Simulation summary

At the transition-state theory on r2SCAN+rVV10 level, the reaction ZnEt2 → C4H9Zn* + H* (by C-H scission; ZnEt2 = diethylzinc) on bare Mo(110) (1.12 nm² cell, gas at 10 Pa) (remark: this method missed its lab check on sticking probabilities; other bonds change too; with estimated vibrations) shows a log10 kr (reverse reaction, kr in s⁻¹) at 250 °C of -0.8.
At the DFT (r2SCAN) level, an O atom (bonded to 2 Ga and 2 Zn; to 1 Ga and 3 Zn without the defect; 2.69 Å from the defect) at an O vacancy holding two H (charge 0; as two H on metals; the missing O was bonded to 2 Ga and 1 Zn; nearest metals Ga at 1.9 Å, Zn at 1.9 Å, Ga at 2.2 Å, Ga at 2.8 Å and In at 3.6 Å) in amorphous 2:1:1 indium-gallium-zinc oxide (remark: not checked against measurements; a learned potential made the glass; includes a lasting rearrangement of the glass; with the core hole its sign may differ) shows an initial-state O 1s core-level shift (CLS) from the mean O binding energy in the defect-free film of 0.35 eV and a defect-induced initial-state shift in the O 1s binding energy of the same atom of 0.26 eV.
According to HSE06 ΔSCF on r2SCAN+rVV10 geometries, a Si atom (in ClSi; bonded to Cl, and to 2 O of the surface) of reacted SiCl2 (split into ClSi (on Hf and O) and Cl (on Hf)) on hydroxylated (1̄11) surface of monoclinic HfO₂ with 2.3 terminal and 2.3 bridging OH groups per nm² (coverage 0.76 per nm²) (remark: not checked against measurements; other products may be lower) has a ΔEB(Si 2p3/2) relative to Si bound to 2 Cl in SiCl₂(g) of -2.64 eV.
At the PBEsol ΔSCF on r2SCAN+rVV10 geometries level, a Cl atom (in Cl3Hf; bonded to Hf; accepting an H bond from O; one of 3 alike) of reacted HfCl4 (split into Cl3Hf (on O) and Cl (with no bond to the surface)) on (0001) face of AlN with three quarters of its outermost aluminum atoms bound to OH and the remainder to H₂O (coverage 1.00 per nm²) (remark: not checked against measurements; the slab has an unscreened polarization field; the surface is metastable, as it has a lower form; other products may be lower) shows a Cl 2p3/2 binding energy minus that of Cl bonded to Hf in gaseous HfCl₄ of -2.93 eV.
According to r2SCAN+rVV10, Lu-doped wurtzite Ga₀.₇₅Sc₀.₂₅N with Lu on 2.08% of cation sites (stress-free, one quasi-random Ga35Sc12LuN48 cell, lowest unconstrained path found for polarization reversal in 48 formula units) (remark: not checked against measurements) has an energy barrier for polarization reversal of 90.7 meV per formula unit.
At the DFT (r2SCAN) level, O at the [11̄00](112̄1) STGB in hcp Ti (tilt axis [11̄00], boundary plane (112̄1)) (one solute atom per 0.74 nm²) (remark: not checked against measurements; the host has moments that may be an artifact) shows a surface binding energy of the solute relative to an interstitial site in bulk Ti, negative for binding, at the most stable site on either fracture surface of -0.06 eV.
According to transition-state theory on RPBE//r2SCAN+rVV10, the reaction GeCl2(g) + H* → GeHCl2* (insertion in a surface bond) at a surface Ge atom on H-covered Ge(110) (1.36 nm² cell) (remark: not checked against measurements) has a log10 of the gas-surface reaction rate in s⁻¹ per free site at a reactant gas pressure of 1 Torr and 300 °C of -11.0, a log10 of the gas-surface reaction rate in s⁻¹ per free site at a reactant gas pressure of 1 Torr and 400 °C of -9.1 and a log10 of the gas-surface reaction rate in s⁻¹ per free site at a reactant gas pressure of 1 Torr and 500 °C of -7.7.
At the ωB97M-V/SMD//B3LYP-D4 level, the aqueous cleavage of the Si-N bond of SiF3-N(SiH3)2 (a cluster model of silicon nitride) by OH⁻ with N(CH3)4⁺ (3 further explicit waters, etchant at 1 mol/L, its parts already together, an alternative to the lowest path found, associative path) (remark: this method missed its lab check; rough, as a constrained structure stands in for a saddle; ωB97M-V's Si-N barriers are far below those from measured etch rates) shows a ΔG‡(25 °C, largest rise from reactants or any earlier minimum) of 87.3 kJ mol⁻¹.
According to DFT (r2SCAN), InP:Te (F-43m, N_Te = 6.1×10²⁰ cm⁻³, 3.12% of P sites) (periodic array of neutral dopants, at the undoped r2SCAN+rVV10 lattice) (remark: the same calculation in HSE06 missed its lab check) has a spin-orbit correction to the optical effective mass m*_opt in a rigid-band model of the pristine host at equal electron density of 1 %.
At the transition-state theory on r2SCAN+rVV10 level, the reaction [C6H6N]* + Ru(PhEt)(Et-chd) → [C6H6N]Ru(PhEt)* + Et-chd (Ru(PhEt)(Et-chd) = (1-ethyl-1,4-cyclohexadiene)(ethylbenzene)ruthenium) at a full inhibitor layer of aniline (bound by aniline → C6H6N* + ½ H2; 4.5 per nm²), less one molecule per cell, on pristine TiN(100) (1.78 nm² cell, gas at 10 Pa) (remark: not checked against measurements; from a constrained structure, not a true saddle; its electronic state is in doubt; with estimated vibrations) shows an Arrhenius activation energy Ea with the adsorbed state as initial state, T = 250 °C of 2.30 eV, a log10 of the frequency factor for reaction of the adsorbed molecule in s⁻¹ at 250 °C of 13.9 and a log10 of the surface reaction rate constant relative to the adsorbed state, k in s⁻¹, T = 250 °C of -8.3.
At the LAK on r2SCAN geometries level, an O atom (neighbours Zn at 1.92 Å (which has 5 O), Zn at 2.00 Å (4 O), In at 2.09 Å (6 O), In at 2.51 Å (6 O); 2.52 Å from the defect) at interstitial H (charge 0; as H on metal; nearest metals Zn at 1.7 Å, In at 2.1 Å, In at 2.7 Å, In at 3.1 Å and Ga at 3.3 Å) in amorphous InGaZnO4 (remark: a learned potential made the glass; the structure isn't a minimum in HSE06; this form is never the stable one in HSE06) shows a spin-up minus spin-down s-electron count in the atomic PAW sphere of 0.004 electrons and a p-orbital spin population in the atom's PAW sphere of 0.093 electrons.
At the ωB97M-V/C-PCM//B3LYP-D4 level, the aqueous cleavage of the In-N bond of InCl2(H2O)-NH2 (a cluster model of InN) by acid hydrolysis with H3O⁺ (3 further explicit waters, etchant at 1 mol/L, hydrolysis) (remark: this method missed its lab check; includes the metal's uptake of water; the metal may hold too few waters) shows a relative Gibbs energy of the pre-reactive complex (25 °C, separated reactants as zero) of -51.0 kJ mol⁻¹, a Gibbs energy of the transition state relative to the separated reactants (In-N breaks and H transfer, 25 °C) of 20.2 kJ/mol and a ΔG of the product complex vs. separated reactants (25 °C) of -22.3 kJ mol⁻¹.
According to r2SCAN+rVV10, the etch step (*O)2SiF2 + HF(g) + iPrOH(g) → (*O)SiF3 + *OH + CH3(CH(CH3)(OH))(g) (HF breaking the Si-O back bond, with iPrOH as the proton's relay; once the site has reacted with 1 HF) on OH-functionalized amorphous SiO₂ at 4.1 OH/nm² (at the Si that starts bonded to F at 1.57, F at 1.58, O at 1.60 and O at 1.61 Å, whose 1.61 Å bond breaks, 1.45 nm² cell) (remark: one patch of a glass that a learned potential made; one site of one small amorphous model; the surface is metastable, as it has a lower form) has an interatomic distance between the newly bonded Si and F atoms in the product of 1.57 Å and an interatomic distance between the newly bonded O and H atoms in the product of 0.97 Å.
According to PBEsol with a finer k-mesh on r2SCAN+rVV10 geometries, a wurtzite Al₀.₆₇Sc₀.₃₃N(0001) film sandwiched between Ta-terminated TaN(111) electrodes under short-circuit conditions (8 cation planes thick, ordered alloy with zigzag chains of the rarer cation, rock-salt TaN strained to fit the film, abrupt single-domain model) (remark: the same calculation in HSE06 missed its lab check; the electrode is strained by up to 5.4%; a band edge is near the Fermi level in r2SCAN+rVV10, so carriers may spill into the film) has a Schottky barrier for electrons ΦBn (P away from the contact) of 0.62 eV, an n-type SBH (polarization into the interface) of -0.03 eV, a hole injection barrier at the electrode from which the polarization points away of 1.97 eV and a hole barrier height for polarization directed toward the interface of 2.63 eV.
At the HSE06 (partly with r2SCAN force constants) + T-matrix and Boltzmann transport level, nitrogen at the oxygen position in monoclinic Ga₂O₃ (threefold (two tetrahedral Ga neighbors) O site, charge -1, no free-carrier scattering, averaged over directions) (remark: the same calculation in r2SCAN missed its lab check on dopants that give free carriers; the defect's scattering is probably a little low) shows a defect concentration for a 10% reduction in lattice thermal conductivity at 300 K of 3.8e+20 cm^-3.
At the r2SCAN+rVV10//rev-vdW-DF2 level, HCO(ads) → CH(ads) + O(ads) on Si-terminated tetragonal WSi₂(112) (remark: the same calculation in rev-vdW-DF2 missed its lab check) shows an activation energy from the adsorbed reactant of 0.88 eV.
At the ωB97M-V//ωB97X-D3(BJ) level, the gas-phase dissociative electron attachment e⁻ + TeOF2 → TeOF⁻ + F (remark: not checked against measurements) shows a thermodynamic energy threshold E_thr at 0 K of 2.08 eV.
According to rev-vdW-DF2, an adsorbed Cl atom on Ni/Si-terminated NiSi(111) in the presence of preadsorbed Si (13.0 atoms nm⁻²) (1.16 nm² cell) has a shortest Cl–Si bond length between adsorbate and surface of 2.12 Å.
According to HSE06 on r2SCAN geometries, an O atom (bonded to 1 In and 3 Zn; 3.20 Å from the defect) at an O vacancy (charge +2; the missing O was bonded to 4 Zn; nearest metals Zn at 2.0 Å, Zn at 2.1 Å, Zn at 2.2 Å, Zn at 2.8 Å and Zn at 3.3 Å) in amorphous 1:1:4 indium-gallium-zinc oxide (remark: such values missed their lab check; a learned potential made the glass) has a C_Q (e²qQ/h) of ¹⁷O of 4.09 MHz.
At the PBE0-D3(BJ)/SMD//B3LYP-D4 level, the aqueous cleavage of the Si-O bond of SiF2-O in the ring SiF2O(SiH2O)4 (a cluster model of SiO2) by F⁻ (3 further explicit waters, etchant at 1 mol/L, associative path) (remark: this method missed its lab check) shows a relative Gibbs energy of the pre-reactive complex (25 °C, separated reactants as zero) of 33.3 kJ mol⁻¹, a free energy of intermediate 1 (adduct) at 25 °C with respect to the separated reactants of -7.6 kJ mol⁻¹, a Gibbs energy at 25 °C of the second transition state, where the silicon–oxygen bond forms, referenced to infinitely separated reactants of 15.7 kJ mol⁻¹, a relative Gibbs energy of the adduct INT2 (25 °C, separated reactants as zero) of 6.3 kJ mol⁻¹, a Gibbs energy ΔG of transition state 3 (involving 3 hydrogen transfers) at 25 °C referenced to the reactants at infinite separation of 37.9 kJ mol⁻¹ and a G(INT3, adduct) − G(separated reactants) at 25 °C of 33.8 kJ mol⁻¹.
According to rev-vdW-DF2 on r2SCAN+rVV10 geometries, the reaction Si-N + H2 → Si-H + H-N of one molecule with one Si-N bond in silicon-rich hydrogenated amorphous silicon nitride (SiN:H) with 13% H (modelled as Si52N56H16) (at one 1.85 Å bond picked for a low transition state, with the attacked Si bonded to 4 N, and the leaving N to 3 Si at angles of 110° and 131° to the bond) (remark: the same calculation in r2SCAN+rVV10 missed its lab check on reaction energies; the glass is a bond-switching model) has a ΔrE relative to the infinitely separated molecule and glass, negative if exoergic of -0.20 eV.
At the LAK on r2SCAN geometries level, an O atom (bonded to 3 In and 1 Zn at 2.09 to 2.29 Å) in amorphous 3:1:2 indium-gallium-zinc oxide (defect-free, quenched sample 7) (remark: such values missed their lab check; a learned potential made the glass; the sign means little, as η is near 1) shows a C_Q (e²qQ/h) of ¹⁷O of -2.10 MHz.
According to ωB97M-V//r2SCAN+rVV10 with a CCSD(T) cluster correction, the etch step (*Ge)(*Si)SiF2 + HF(g) → (*Si)SiF3 + *GeH (HF breaking the Si-Ge back bond; once the site has reacted with 1 F2; Ge in place of one of the site's Si neighbours) on Si(100)-(2×1), with one F on each dimer atom (1.18 nm² cell) (remark: not checked against measurements) has an E_ads before reaction (negative = bound) of -0.31 eV and a product energy with respect to the separated reactants of -1.12 eV.
According to r2SCAN+rVV10//rev-vdW-DF2, the CH₂NCH₂ adsorbate on the Al/Co-terminated CoAl(110) facet (remark: the same calculation in rev-vdW-DF2 missed its lab check; the slab's lower magnetic state isn't used) has a formation energy taking CH₄(g), NH₃(g) and H₂(g) as reference states of 1.99 eV.
According to hybrid DFT (HSE06), interstitial Zr inside the layer in free-standing monolayer 1T-ZrSe2 (remark: the same atoms are lower as another defect; the spin is unsure; a carrier spreads over the cell; such sites, shapes and spins missed their lab check) has a μ_spin, net, at charge 0 of 2 μ_B.
According to DFT (r2SCAN), Ba on Si's site in 3C-SiC (F-43m) (charge +2, 4 unpaired electrons) has a d(Ba–C) for the 4 closest C atoms of 2.39 Å and a Ba–C bond-stretching force constant (4 nearest C neighbours) of 7.0 eV/Å².
At the ωB97M-V//ωB97X-D3(BJ) level, gaseous InFCl2 (name: dichlorofluoroindium) shows an energy of the relaxed cation relative to the cation at the neutral geometry of -0.84 eV and an E(anion, optimized) − E(anion, neutral geometry) of -1.27 eV.
According to ωB97M-V//ωB97X-D3(BJ), gaseous Hf(vinyl)(OMe)3 (name: trimethoxo(vinyl)hafnium) (remark: not checked against measurements; the ion is at best metastable) has an electron affinity E(optimized neutral) − E(optimized anion) of -0.62 eV and a VDE of the anion of 0.47 eV.
According to LAK on r2SCAN geometries, Si (Fd-3m) with Bi on 3.12% of the Si sites (1.5×10²¹ cm⁻³) (periodic array of neutral dopants, at the undoped r2SCAN lattice, no spin-orbit coupling) (remark: the same calculation in HSE06 missed its lab check) has an optical effective mass of the undoped host in the rigid-band approximation at the same electron concentration of 0.388 mₑ and an unscreened ħω_p (undoped host, rigid bands, same electron concentration) of 2.35 eV.
At the harmonic transition-state theory on r2SCAN+rVV10//rev-vdW-DF2 level, the reaction CHC(CH)N* → CHCCH* + N* on Si-terminated CoSi2(111) (remark: the same calculation in rev-vdW-DF2 missed its lab check on barriers; the surface itself rearranges; a much lower path may exist) shows a log10 k_fwd (s⁻¹) at 200 °C of -4.9, a log10 k_fwd (s⁻¹) at 300 °C of -1.7, a log10 k_fwd (s⁻¹) at 400 °C of 0.7 and a log10 of the reverse rate coefficient in s⁻¹ per surface site at 300 °C, for unit coverages of the reacting species of 5.7.
According to PBEsol + Boltzmann transport with a constant mean free path, hexagonal Hf₅NiSn₃ (P6₃/mcm, hexagonal) (r2SCAN structure) (remark: the same calculation in r2SCAN missed its lab check; so anisotropic that a polycrystal's value can lie far from the mean) has an apparent Hall density at T = 295 K based on the magnitude of the average RH of 30.8 ×10²² cm⁻³ and a Hall mobility at 295 K normalized to a 1 nm mean free path of 0.121 cm²/Vs.
At the HSE06 ΔSCF level, a Si atom (bonded to 1 H at 1.60 Å and 3 Si at 2.33 to 2.35 Å; bonded to the added H; 7.0 Å into the Si from the Si/SiO2 interface at the channel's lower face) at interstitial H (charge +1; 7.8 Å into the Si from the Si/SiO2 interface at the channel's lower face) in a stack of HfO2/SiO2 on Si(001) (remark: atoms' shifts narrowly missed their lab check; one small model of the interface; the frozen core made Si's shifts 12% too large in test molecules) shows a XPS binding-energy shift of Si 2p from the same atom's defect-free value of 1.05 eV.